First-principles data

crystal & space group & case & functional & remark & result \\
\hline
wurtzite-structure AlN with 25% of its cation sites occupied by Sc & - & (0001) film, ε$_{xx}$ = ε$_{yy}$ = -3%, single SQS cell (Al$_{36}$Sc$_{12}$N$_{48}$), single ferroelectric domain & DFT-r2SCAN & not checked against measurements & piezoelectric constant d33,f of a clamped film (along its normal) 4.01 pm/V \\
Zn$_{2}$SnO$_{4}$ & P4$_{1}$22 & point defect Bi$_{Sn}$, Δμ$_{i}$ = 0 for all elements, relative to the elemental phases & r²SCAN with HSE06 band edges & not checked against measurements & formation energy with Fermi level in mid gap 2.50 eV; most stable charge with Fermi level in mid gap 1 e \\
N(CH$_{3}$)$_{2}$ ligand dissociation on Al/Co-terminated CoAl(110) (Al(N(CH$_{3}$)$_{2}$)F* → AlF* + N(CH$_{3}$)$_{2}$*) & - & - & optB88-vdW//rev-vdW-DF2 & the same calculation in rev-vdW-DF2 missed its lab check & activation barrier from the adsorbed reactant 0.59 eV \\
F occupying the oxygen site in amorphous 4:1:1 In-Ga-Zn oxide & - & mean across sites, E$_{F}$ at CBM, reservoirs ½F$_{2}$ and ½O$_{2}$ & DFT-r2SCAN & a learned potential made the glass; not checked against measurements; the sites that gave a value needn't be typical; some sites trap no further electrons; some of its traps are shallow in r2SCAN, and may ionise in a larger cell & formation energy (charge -1) 1.26 eV \\
Li$_{2}$Pd & P6/mmm & - & DFT-r2SCAN & not checked against measurements; the lattice has imaginary phonons at 295 K in one or more functionals & share of the Fermi surface area (open sheets) 93 %; share of the Fermi surface area (closed electron pockets) 7 % \\
amorphous Al2O3 with 7.2 OH per nm² & - & reaction O-H* + MoCl5 → O-MoCl4* + HCl at a full inhibitor layer of aniline (bound by aniline + OH* → C6H6N* + H2O; 4.5 per nm²), less one molecule per cell,, 1.11 nm² cell & r²SCAN+rVV10 & a surface atom is drawn up, over an unknown barrier; an unconfirmed saddle; one patch of a glass that a learned potential made; the slab has a lower form & reacting H-Cl distance at the transition state 1.39 Å; reacting Mo-O distance at the transition state 1.93 Å; reacting O-H distance at the transition state 1.54 Å; reacting Mo-Cl distance at the transition state 2.61 Å \\
W native oxide, modeled as a-WO$_{3}$ with 4.1 OH/nm² & - & acetylacetone (enol) adsorbed, slab cell with a surface area of 1.46 nm² & r²SCAN+rVV10 & not checked against measurements; one patch of a glass that a learned potential made & molecular adsorption energy (negative if bound) -1.13 eV \\
amorphous Al2O3 on amorphous Si3N4 & - & O atom (bonded to 2 Si at 1.61 to 1.69 Å with an angle of 139°; 0.6 Å into the amorphous Si3N4 from the interface) in a stack & HSE06 ΔSCF & atoms' shifts narrowly missed their lab check; one small model of the interface; the band offset between the layers probably has the wrong sign & core-level O 1s binding-energy shift (relative to the mean line inside the amorphous Al2O3) 0.51 eV \\
SrPdIn & Pnma & r2SCAN structure, axes b < a < c & LAK + Boltzmann transport with a constant mean free path & the same calculation in r2SCAN missed its lab check; so anisotropic that a polycrystal's value can lie far from the mean & ordinary weak-field Hall coefficient at 295 K (negative if electron-like) (field along a) 3.23 ×10⁻¹⁰ m³/C; ordinary weak-field Hall coefficient at 295 K (negative if electron-like) (field along b) -5.28 ×10⁻¹⁰ m³/C; ordinary weak-field Hall coefficient at 295 K (negative if electron-like) (field along c) 3.27 ×10⁻¹⁰ m³/C; ordinary weak-field Hall coefficient at 295 K (negative if electron-like) (averaged over directions) 0.407 ×10⁻¹⁰ m³/C \\
MoOF$_{6}$²⁻ ion in water solution & - & seven-coordinate pentagonal bipyramid, singlet spin state & B3LYP-D4/C-PCM with no outer waters & - & highest harmonic wavenumber 970 cm-1 \\
bare Si0.5Ge0.5(100), with buckled dimers (p(2×2)) & - & etch step CCl4(g) → CCl2 (near the surface, with no covalent bond to it) + Cl (on 1 Ge) + Cl (on 1 Si) (CCl4 breaking its C-Cl bond), 1.22 nm² slab model & HSE06-D3(BJ)//r²SCAN+rVV10 & its k-points omit Γ, so the gap may be too wide; one random arrangement of the alloy & calculated gap of the thin slab with its surface states (before the step) 0.92 eV; highest occupied level of the slab (before the step, relative to vacuum) -5.43 eV; lowest unoccupied level of the slab (before the step, relative to vacuum) -4.51 eV; calculated gap of the thin slab with its surface states (with the products adsorbed) 1.05 eV \\
tungstenite (WS$_{2}$) & P6$_{3}$/mmc & point defect Ru$_{W}$ & DD-RSH-CAM & - & emission width at 300 K (electron capture at charge +1) 0.24 eV \\
gaseous GeOBr & - & name: bromooxogermanium & ωB97M-V//ωB97X-D3(BJ) & spin-contaminated & Br 4p share of the orbital emptied by vertical ionization 38 %; Ge 4s share of the orbital emptied by vertical ionization 28 %; Ge 4p share of the orbital emptied by vertical ionization 18 %; O 2p share of the orbital emptied by vertical ionization 12 %; root-mean-square radius of the orbital emptied by vertical ionization 1.9 Å \\
Zr$_{5}$AgIn$_{3}$ & P6$_{3}$/mcm & r2SCAN-relaxed structure & r²SCAN + spin-orbit coupling + Boltzmann transport with a constant mean free path & the same calculation in r2SCAN missed its lab check; so anisotropic that a polycrystal's value can lie far from the mean & apparent carrier density from the size of the mean Hall coefficient at 295 K 2.74 ×10²² cm⁻³; Hall mobility at 295 K per nm of mean free path 1.24 cm²/(V s) \\
4H-SiC & P63mc & Ge on Si's site next to a vacancy of C, 4H polytype, charge -1, spin 1/2, on the hexagonal site of C and the hexagonal site of Si, about C1 symmetry, nucleus: C with 4 Si at 1.87 to 1.91 Å, 4.74 Å from the atom with the most spin & DD-PBE0 on HSE06 geometries & - & isotropic ¹³C hyperfine coupling a 22.6 MHz; axial ¹³C hyperfine coupling b (A∥ = a + 2b) 4.00 MHz; net spin on the atom (in its Voronoi cell) 0.038 electrons \\
gaseous PtOBr & - & name: bromooxoplatinum & PBE0-D3(BJ)//ωB97X-D3(BJ) & not checked against measurements; a ground state's spin is unsure & vertical ionization energy 10.11 eV; adiabatic ionization energy 10.10 eV; vertical electron affinity 2.89 eV; adiabatic electron affinity 3.47 eV \\
the gas-phase reaction B(NiPr2)3 → BH(NiPr2)2 + iPrN=CMe2 & - & - & PBE0-D3(BJ) & not checked against measurements & activation enthalpy at 298 K (one step) 249.7 kJ/mol; activation entropy at 298 K and 1 bar (one step) 7 J/(mol K) \\
amorphous-phase AlF$_{3}$ & - & ligand transfer F* + AlCl(CH3)2 → Cl* + AlF(CH3)2, which hands Cl to a top Al atom (originally bonded to 5 F), A = 1.39 nm² per surface cell & transition-state theory on r²SCAN+rVV10 & this method missed its lab check on barriers; a higher saddle may lie on the way; a lower path may exist; one site of one small amorphous model; the barrier may be largely the molecule's release from another site; the products lie above the transition state & log10 of the rate constant of crossing the barrier in s⁻¹ (from the adsorbed state, 150 °C) 1.1; log10 of the rate constant of crossing the barrier in s⁻¹ (from the adsorbed state, 250 °C) 3.4; log10 of the rate constant of crossing the barrier in s⁻¹ (from the adsorbed state, 350 °C) 4.9 \\
the aqueous half-reaction [RuO2F2(H2O)] + H2O + 2 e⁻ ⇌ [RuF2(OH)4]²⁻ & - & - & LC-ωPBE-D3(BJ)/SMD//B3LYP-D4 with no outer waters and a literature proton hydration energy & the same calculation in ωB97M-V/SMD missed its lab check; the method's mean absolute error on like measurements is 0.44 V & standard reduction potential vs SHE 1.01 V \\
(0001) surface of ruthenium with every fcc hollow occupied by one hydrogen atom & - & N atom (bonded to 2 C and Hf; N-C 1.45 Å, N-Hf 2.14 Å) of intact adsorbed Hf(NMe2)4, surface concentration Γ = 0.99 nm⁻² & RPBE ΔSCF on r²SCAN+rVV10 geometries & not checked against measurements; partly dissociated, with a bond stretched by over 18%; a bond of the surface opens & core-level N 1s binding-energy shift (relative to N bonded to 2 C and Hf in gaseous Hf(NMe2)4, after adding the adsorbate-free surface's work function) -0.80 eV \\
Al$_{8}$Mo$_{3}$ & C2/m & point defect Al$_{i}$, β = 101° & PBEsol + transition-state theory with r²SCAN vibrations & the same calculation in r2SCAN missed its lab check on diffusion in compounds; the barrier is too low for transition-state theory & log10 of the defect's own diffusion coefficient in cm²/s at 300 °C (along b) -3.4 \\
hydroxylated ($\bar{1}$11) surface of monoclinic HfO$_{2}$ with 2.3 terminal and 2.3 bridging OH groups per nm² & - & surface Hf atom (bonded to 6 O, and to N of the adsorbate; 1.6 Å below the adsorbate-free surface's top heavy atom) beside intact adsorbed (3-aminopropyl)triethoxysilane, surface concentration Γ = 0.76 nm⁻² & HSE06 ΔSCF on r²SCAN+rVV10 geometries & its lab check passed, but had no case like this; partly dissociated, with a bond stretched by over 18%; its calibration, in a metal, may not carry over; a bond of the surface opens; less sure for a transition metal in a compound & core-level Hf 4f7/2 binding energy (from the vacuum level of the adsorbate-free surface, calibrated to one measured line) 21.41 eV \\
the gas-phase dissociation SiCl3(NH3)⁻ (in loosely held pieces) → SiCl2(NH3) + Cl⁻ & - & - & ωB97M-V//ωB97X-D3(BJ) & not checked against measurements & dissociation energy at 0 K 1.56 eV \\
wet-etch step in which HF in water breaks the Ge-Si bond of the SiGe cluster model Ge(GeH$_{3}$)$_{2}$(OH)-SiH$_{3}$ & - & extra explicit H2O: 3, etchant: 1 mol/L, pathway: direct, no adduct & PBE0-D3(BJ)/SMD//B3LYP-D4 & this method missed its lab check; ωB97M-V's barriers for Ge and SiGe are far above those from measured etch rates & Gibbs energy barrier at 25 °C (largest rise from the reactants or any minimum reached first) 152.0 kJ/mol; log10 of the Eyring rate per bond in s⁻¹ (25 °C, 1 mol/L of etchant) -13.8 \\